DFT results

Compound; Symmetry; Theory; Result
Ni2Mn3Nb(PO4)6; P1; r2SCAN+U; "hole eff. mass (19° from ab-plane normal) 3.0 m0; effective hole mass along a direction tilted 6° from the normal to the b–c plane 3.1 m0; hole effective mass m_h* at 14° from [010] 4.8 m0"
C14H18ClCuN4S2; P-1; r2SCAN+rVV10; theoretical electronic band gap 1.19 eV